Simulation summary

Formula	Space group	Case	Theory	Remark	Result
Au_S in free-standing monolayer 1T-HfS2	-	-	rev-vdW-DF2	depends on the cell's size; not checked against measurements	formation energy when neutral (from fcc Au and α-S) 2.52 eV
Rh(111)/bcc Ta(110) CSL heterointerface containing O	-	one solute atom per 0.75 nm², with Ta strained -0.4% and -2.4% to fit a 6:5 surface-cell match at 19.5° rotation	r²SCAN	not checked against measurements; an idealized interface, with no sites tried inside the Ta	segregation energy at the most stable site, relative to an interstitial site in bulk Rh (negative = favorable segregation) -4.64 eV
niobium monoarsenide (NbAs)	I41md, No. 109	unsupported Ø 0.43 nm nanowire with [110] axial orientation, made, 4 atoms per unit cell, composition Nb2As2	PBEsol on rescaled r2SCAN geometries	-	highest atom-resolved magnetic moment 1.05 Bohr magnetons; algebraically smallest magnetic moment on any atom (largest moment defined as positive) -0.70 Bohr magnetons; net magnetic moment per 4-atom cell (sum of atomic moments) 0.36 Bohr magnetons
the reaction BH3* → BH2* + H* on Mo(110) precovered with 8.9 Cl per nm²	-	1.12 nm² cell	optB88-vdW//rev-vdW-DF2	the same calculation in rev-vdW-DF2 missed its lab check on clean surfaces' barriers; any barrier to entering the layer is left out	transition-state energy relative to the gas-phase reactant -0.61 eV
bare Cu(111)	-	reaction HfCp(NMe2)3 → Hf(C5H5)(NMe2)2* + NMe2* (HfCp(NMe2)3 = (cyclopentadienyl)tris(dimethylamido)hafnium) at a full inhibitor layer of methanesulfonic acid (bound by MeSO3H → CH3SO3* + ½ H2; 5.4 per nm²), 1.48 nm² cell, gas at 10 Pa	transition-state theory on optB88-vdW//r2SCAN+rVV10	not checked against measurements; a lower path may exist; a surface atom is drawn up, over an unknown barrier; an inhibitor lifts off the surface, over an unknown barrier; an unconfirmed saddle; includes a rearrangement of the surface; the inhibitors move aside, over an unknown barrier; the reference layer relaxed to a lower form; with estimated vibrations	lg(k/s⁻¹) for the reaction starting from the adsorbed state, 250 °C -3.4
Cl dopant at the O site of amorphous In-Zn-O with cation ratio In:Zn = 1:1	-	site-averaged	HSE06	a learned potential made the glass; not checked against measurements; the sites that gave a value needn't be typical	energy of the oxygen vacancy filling reaction with half a molecule of Cl2 (defect charge 0 unfilled and +1 filled, Fermi level at the conduction band minimum, negative if favoured) -2.05 eV; energy of the oxygen vacancy filling reaction with half a molecule of Cl2 (defect charge +2 unfilled and +1 filled, Fermi level at the conduction band minimum, negative if favoured) -1.66 eV
gas-phase dissociation Ni(CO)2(CNMe)⁺ → Ni(CO)(CNMe)⁺ + CO	-	CNMe: methyl isocyanide	ωB97M-V//ωB97X-D3(BJ)	not checked against measurements; far from the other functionals; the double hybrid and the other functionals disagree	energy of dissociation at 0 K 0.83 eV
gas-phase atomization of HfO to Hf + O	-	-	PBE0-D3(BJ)//ωB97X-D3(BJ)	not checked against measurements; includes a large, rough spin-orbit shift; an atom's spin-orbit lowering may be too small	bond dissociation energy at 0 K 8.16 eV
InGaZnO4 in the amorphous phase	-	O atom (neighbours Ga at 1.86 Å (which has 4 O), Zn at 1.91 Å (4 O), Ga at 1.93 Å (5 O); 2.43 Å from the defect) at interstitial H (charge 0; as H on metal; nearest metals Zn at 1.8 Å, Zn at 2.4 Å, Ga at 2.4 Å, In at 2.5 Å and In at 2.9 Å)	HSE06 on r2SCAN geometries	a learned potential made the glass; this form is never the stable one in HSE06	s-like net spin within the atom's PAW radius 0.004 electrons; p-orbital spin population in the atom's PAW sphere 0.079 electrons
clean RuAl(110)	-	Ru atom (bonded to 4 O, and to 2 Al and 2 Ru of the surface) of intact adsorbed RuO4, surface coverage 1.00 nm⁻²	RPBE ΔSCF on r2SCAN+rVV10 geometries	its lab check passed, but had no case like this; partly dissociated, with a bond stretched by over 18%; at best metastable, as a reacted form is lower; less sure for a transition metal in a compound	Ru 3d5/2 CLS relative to the substrate component 0.85 eV
amorphous 2:2:1 indium-gallium-zinc oxide	-	O atom (bonded to 2 In and 1 Ga; 3.80 Å from the defect) at interstitial H (charge -1; as a hydroxyl; nearest metals Zn at 2.3 Å, Ga at 2.4 Å, Ga at 2.4 Å, In at 2.8 Å and In at 2.9 Å)	HSE06 on r2SCAN geometries	such values missed their lab check; a learned potential made the glass; it may ionize in a larger cell; metals trap two of the electrons, and in HSE06 such forms are almost never as stable as charge +1	nuclear quadrupole coupling constant C_Q of ¹⁷O 5.53 MHz
bare C54-TiSi2(001)	-	MoO2Cl2 adsorbed on a full inhibitor layer of acetylacetone (enol) (bound by Hacac → C5H7O2* + H*; 2.6 per nm²), 1.57 nm² cell	transition-state theory on r2SCAN+rVV10	not checked against measurements; the adsorbed precursor is ionized, so this holds only at about one per cell; the slab has a lower form; with estimated vibrations	Arrhenius activation energy Ea,des for desorption of the intact molecule, T = 400 °C 0.92 eV; log10(ν_des / s⁻¹) for desorption of the intact molecule at 400 °C 16.4; log10 of the molecular desorption rate constant in s⁻¹ at 250 °C 7.6; log10 of the molecular desorption rate constant in s⁻¹ at 400 °C 9.6; log10 of the molecular desorption rate constant in s⁻¹ at 550 °C 10.8
α-quartz SiO2(0001) with 9.7 F per nm² and adsorbed SiH4	-	molecular adsorption, coverage 0.70 nm⁻²	rev-vdW-DF2//r2SCAN+rVV10	not checked against measurements	energy of adsorption, negative when adsorption is favorable -0.14 eV
TiN(100), starting from the clean surface, with 5.6 N per nm² each exchanged for 3 F	-	removal of one surface atom as TiF4(g), 0.71 nm² slab cell	rev-vdW-DF2//r2SCAN+rVV10	not checked against measurements; a rebuilt layer, which a real surface needn't reach; an upper bound	lowest removal energy found among the sites, with any ligands supplied by the surface 1.75 eV
substitutional Cu on Ni sites at the Σ11 (113)[1-10] symmetric tilt grain boundary of fluorite-type NiSi2	-	one solute per 0.72 nm² of GB, occupying the Ni site that is most compressed	r²SCAN	not checked against measurements	energy change on moving the solute from a substitutional site in bulk NiSi2 to the segregation site -0.18 eV
Si-O bond breaking by OH⁻(aq) in SiO2 modeled as a Si(OSiH3)(OH)F-OSiH3 cluster	-	3 additional explicit H₂O, etchant at 1 mol L⁻¹, alternative pathway (associative) rather than the lowest found	ωB97M-V/SMD//B3LYP-D4	this method missed its lab check	Gibbs free energy of activation ΔG‡ at 25 °C for the greatest climb from the reactants or any previously reached minimum 62.9 kJ/mol